crystal	system	functional	remark	result
InGaZnO4 (amorphous, low density, 5.24 g/cm³)	O atom (bonded to 2 In, 1 Ga and 1 Zn at 1.83 to 2.35 Å), defect-free, quenched sample 3	DFT (r2SCAN)	such values missed their lab check; a learned potential made the glass	NQCC C_Q for ¹⁷O -2.24 MHz; ηQ 0.61
amorphous oxide of In and Ga in the atomic ratio 1:1	O atom (bonded to 1 In and 2 Ga at 1.82 to 2.16 Å) (the lower in coupling of 2 such), defect-free, quenched sample 1	DFT (r2SCAN)	such values missed their lab check; a learned potential made the glass	NQCC C_Q for ¹⁷O 4.86 MHz; ηQ 0.78
amorphous indium gallium zinc oxide with an atomic ratio of In:Ga:Zn = 3:1:2	O atom (neighbours Zn at 1.86 Å (which has 4 O), Zn at 1.90 Å (4 O), In at 2.07 Å (5 O); 3.94 Å from the defect) at an O vacancy holding two H (charge 0; as two H on metals; the missing O was bonded to 1 In, 1 Ga and 2 Zn; nearest metals Zn at 1.9 Å, Ga at 1.9 Å, Zn at 2.2 Å, In at 2.8 Å and Ga at 3.4 Å)	DFT (r2SCAN)	such values missed their lab check; a learned potential made the glass	NQCC C_Q for ¹⁷O 6.03 MHz; ηQ 0.11
amorphous indium gallium zinc oxide with an atomic ratio of In:Ga:Zn = 4:1:1	O atom (bonded to 2 In and 1 Ga; 2.99 Å from the defect) at an O vacancy (charge 0; the missing O was bonded to 4 In; nearest metals In at 1.7 Å, In at 1.9 Å, In at 2.4 Å, In at 2.7 Å and In at 3.5 Å)	DFT (r2SCAN)	such values missed their lab check; a learned potential made the glass	NQCC C_Q for ¹⁷O 4.60 MHz; ηQ 0.49
amorphous indium gallium zinc oxide with an atomic ratio of In:Ga:Zn = 4:2:3	O atom (bonded to 2 In and 1 Ga; 2.77 Å from the defect) at interstitial H (charge -1; as H on metal; nearest metals Ga at 1.8 Å, In at 1.8 Å, Zn at 2.5 Å, In at 2.8 Å and Ga at 2.8 Å)	HSE06 on r2SCAN geometries	such values missed their lab check; a learned potential made the glass; usually not the lowest form at this charge	NQCC C_Q for ¹⁷O 6.52 MHz
amorphous oxide of In and Zn in the atomic ratio 5:1	O atom (bonded to 2 In and 2 Zn at 1.94 to 2.30 Å), defect-free, quenched sample 1	HSE06 on r2SCAN geometries	such values missed their lab check; a learned potential made the glass	NQCC C_Q for ¹⁷O 1.88 MHz
amorphous In-Ga-Zn oxide (In:Ga:Zn = 2:1:1)	O atom (bonded to 1 In, 2 Ga and 1 Zn; 3.28 Å from the defect) at an O vacancy (charge 0; the missing O was bonded to 2 Ga and 1 Zn; nearest metals Zn at 1.5 Å, Ga at 1.6 Å, Ga at 2.3 Å, Ga at 2.5 Å and Ga at 3.4 Å)	DFT (r2SCAN)	such values missed their lab check; a learned potential made the glass	NQCC C_Q for ¹⁷O -1.57 MHz; ηQ 0.61
amorphous indium gallium zinc oxide with an atomic ratio of In:Ga:Zn = 1:1:2	O atom (bonded to 1 In and 2 Ga; 3.20 Å from the defect) at an O vacancy (charge 0; the missing O was bonded to 1 In, 1 Ga and 2 Zn; nearest metals Zn at 1.8 Å, Ga at 2.1 Å, In at 2.5 Å, Zn at 2.6 Å and Zn at 2.9 Å)	DFT (r2SCAN)	such values missed their lab check; a learned potential made the glass	NQCC C_Q for ¹⁷O 4.45 MHz; ηQ 0.07
amorphous indium gallium zinc oxide with an atomic ratio of In:Ga:Zn = 1:3:2	O atom (bonded to 1 In, 1 Ga and 2 Zn at 1.87 to 2.21 Å), defect-free, quenched sample 4	DFT (r2SCAN)	such values missed their lab check; a learned potential made the glass	NQCC C_Q for ¹⁷O 2.57 MHz; ηQ 0.78
amorphous indium gallium zinc oxide with an atomic ratio of In:Ga:Zn = 2:1:2	O atom (bonded to 1 In, 1 Ga and 1 Zn at 1.83 to 2.13 Å), defect-free, quenched sample 2	r2SCAN with semicore states	such values missed their lab check; a learned potential made the glass	NQCC C_Q for ¹⁷O 4.91 MHz
amorphous In-Ga-Zn oxide (In:Ga:Zn = 2:1:3)	O atom (bonded to 3 In and 1 Zn; to 2 In and 2 Zn without the defect; 3.05 Å from the defect) at interstitial H (charge +1; as a hydroxyl; nearest metals Zn at 2.5 Å, In at 2.7 Å, In at 2.7 Å, In at 2.7 Å and Zn at 2.9 Å)	HSE06 on r2SCAN geometries	such values missed their lab check; a learned potential made the glass; includes a lasting rearrangement of the glass	NQCC C_Q for ¹⁷O 2.12 MHz
amorphous oxide of In and Ga in the atomic ratio 3:1	O atom (bonded to 3 In and 1 Ga; 2.91 Å from the defect) (the lower in coupling of 2 such) at an O vacancy holding one H (charge +1; as H on metal; the missing O was bonded to 3 In and 1 Ga; nearest metals In at 2.0 Å, In at 2.2 Å, In at 2.3 Å, Ga at 2.9 Å and In at 3.7 Å)	DFT (r2SCAN)	such values missed their lab check; a learned potential made the glass	NQCC C_Q for ¹⁷O 2.57 MHz; ηQ 0.73